Simulation summary

r²SCAN, of the electrons alone, at long wavelengths predicts that TaO2(ClO2) in C2/m, No. 12 has a Δn of 0.520 and a n of 2.013.
HSE06, of the electrons alone, at long wavelengths gives Ba(N3)2 (barium diazide) in P2_1/m, No. 11 a Δn of 0.308 and a n of 1.685.
r²SCAN, of the electrons alone, at long wavelengths predicts that AgCO2 (silver(I) oxalate) in P2_1/c, No. 14 has a Δn of 0.236 and a n of 1.996.
r²SCAN, of the electrons alone, at long wavelengths predicts that LiCdSb in F-43m, No. 216 has a Δn of 0.000 and a n of 3.509.
r²SCAN, of the electrons alone, at long wavelengths gives Na2(BF4)F in I4_1/amd, No. 141 a Δn of 0.009 and a n of 1.302.
r²SCAN, of the electrons alone, at long wavelengths predicts that Rb2CdCl2F2 in I4/mmm, No. 139 has a Δn of 0.051 and a n of 1.594.
r²SCAN, of the electrons alone, at long wavelengths predicts that monoclinic ZrO2 in P21/c has a Δn of 0.104 and a n of 2.209. In experiments on ZrO2 (P21/c), the size of the birefringence is 0.07 (baddeleyite, single crystal, at 589 nm) and the refractive index is 2.2 (baddeleyite, at 589 nm).
r²SCAN, of the electrons alone, at long wavelengths gives Rb2TeS4 in C2/m, No. 12 a Δn of 0.856 and a n of 2.378.
r²SCAN, of the electrons alone, at long wavelengths predicts that LiScSe2 in R-3m, No. 166 has a Δn of 0.385 and a n of 2.678.
r²SCAN, of the electrons alone gives RbAgHgS2 in Cmme a Δn of 0.231 and a n of 2.300.
r²SCAN, of the electrons alone, at long wavelengths predicts that K2SrBe2F8 in R-3m has a Δn of 0.007 and a n of 1.429.
r²SCAN, of the electrons alone predicts that NaLaOS in P4/nmm, No. 129 has a Δn of 0.101 and a n of 2.127.
r²SCAN, of the electrons alone, at long wavelengths gives NaSbTe2 in R-3m, No. 166 a Δn of 1.357 and a n of 3.766.
r²SCAN, of the electrons alone, at long wavelengths gives Li2Si6O13 in Ccc2, No. 37 a Δn of 0.011 and a n of 1.529.
r²SCAN, of the electrons alone, at long wavelengths predicts that ScZr2O5Br in P2_1/m, No. 11 has a Δn of 0.131 and a n of 2.109.
r²SCAN, of the electrons alone, at long wavelengths gives LiAsF6 (lithium hexafluoroarsenate(V)) in Fm-3m, No. 225 a Δn of 0.000 and a n of 1.367.